Computed values

With HSE06 (relaxed in HSE06), we obtain for Cl interstitial defect in a low-density amorphous InGaZnO4 network (4.75 g cm⁻³) (Fermi level at the conduction band minimum, against ½Cl2) (remark: a learned potential made the glass; not checked against measurements) a site-to-site standard deviation of the formation energy in charge state -1 of 0.42 eV.
Calculations on F_O in amorphous In-Ga-Zn-O (In:Ga:Zn = 1:3:2) (Fermi level at the conduction band minimum, against ½F2 and ½O2) with r2SCAN meta-GGA (remark: a learned potential made the glass; not checked against measurements; some of its traps are shallow in r2SCAN, and may ionise in a larger cell) yield a site-to-site standard deviation of the formation energy in charge state -1 of 0.46 eV.
With DD-PBE0, we obtain for N_O in amorphous In-Ga-Zn-O (In:Ga:Zn = 1:1:4) (Fermi level at the conduction band minimum, against ½N2 and ½O2) (remark: a learned potential made the glass; not checked against measurements, and a related check on crystals missed) a site-to-site standard deviation of the formation energy in charge state +1 of 0.35 eV and a site-to-site standard deviation of the formation energy in charge state -1 of 0.34 eV.
With DD-PBE0, we obtain for vacant O site in amorphous In–Ga–Zn oxide (In:Ga:Zn = 1:1:2) (Fermi level at the conduction band minimum, against ½O2) (remark: a learned potential made the glass; not checked against measurements) a site-to-site standard deviation of the formation energy in charge state +2 of 0.56 eV.
Calculations on vacant O site in amorphous In–Ga–Zn oxide (In:Ga:Zn = 5:1:6) (Fermi level at the conduction band minimum, against ½O2) with DD-PBE0 (remark: a learned potential made the glass; not checked against measurements) yield a site-to-site standard deviation of the formation energy in charge state +2 of 0.62 eV.
With HSE06 (relaxed in HSE06), we obtain for interstitial O in amorphous In-Ga-Zn oxide (In:Ga:Zn = 2:3:1) (Fermi level at the conduction band minimum, against ½O2) (remark: a learned potential made the glass; not checked against measurements, and a related check on crystals missed) a site-to-site standard deviation of the formation energy in charge state 0 of 0.23 eV, a site-to-site standard deviation of the formation energy in charge state -1 of 0.31 eV and a site-to-site standard deviation of the formation energy in charge state -2 of 0.36 eV.
Calculations on single hydrogen atom at an oxygen vacancy site in amorphous In-Ga-Zn oxide, cation ratio In:Ga:Zn = 1:2:1 (Fermi level at the conduction band minimum, against ½O2 and ½H2) with r2SCAN meta-GGA (remark: a learned potential made the glass; not checked against measurements; some of its traps are shallow in r2SCAN, and may ionise in a larger cell) yield a site-to-site standard deviation of the formation energy in charge state -1 of 0.53 eV.
With HISS, we obtain for F at an interstitial site in amorphous In-Ga oxide (In:Ga = 1:1 at. ratio) (Fermi level at the conduction band minimum, against ½F2) (remark: a learned potential made the glass; not checked against measurements) a site-to-site standard deviation of the formation energy in charge state -1 of 0.20 eV.
With HSE06 hybrid DFT, we obtain for chlorine substituting for oxygen in amorphous indium zinc oxide with In:Zn = 1:2 (Fermi level at the conduction band minimum, against ½Cl2 and ½O2) (remark: a learned potential made the glass; not checked against measurements) a site-to-site standard deviation of the formation energy in charge state +1 of 0.41 eV.
With DD-PBE0, we obtain for F at an interstitial site in amorphous In-Zn oxide (In:Zn = 1:1 at. ratio) (Fermi level at the conduction band minimum, against ½F2) (remark: a learned potential made the glass; not checked against measurements) a site-to-site standard deviation of the formation energy in charge state -1 of 0.29 eV.
With HSE06 (relaxed in HSE06), we obtain for an O vacancy holding two H in amorphous In-Ga-Zn oxide (In:Ga:Zn = 5:1:3) (Fermi level at the conduction band minimum, against ½O2 and ½H2) (remark: a learned potential made the glass; not checked against measurements) a site-to-site standard deviation of the formation energy in charge state +2 of 0.34 eV and a site-to-site standard deviation of the formation energy in charge state 0 of 0.59 eV.